Simulation summary

At the RPBE on r2SCAN geometries level, the recoil ejection of O from the surface of bare monoclinic HfO2(-111) (kick 50° from the outward normal at a random open azimuth to the O atom, which has 2 O-Hf bonds to the surface and is outermost, 1.31 nm² cell at 0 K) (remark: not checked against measurements) shows a frozen-atom removal energy (to take neutral O far away with every atom frozen) of 9.26 eV.